Calculated properties

α-Ga$_4$GeO$_8$, Mo incorporated on the Ga sublattice (MoGa) (4-fold site), 8.33% Mo
functional: DFT-LDA
total spin magnetic moment of the cell: 1.044 μ_B
largest local spin magnetic moment μ$_{spin}$: 1.004 μ_B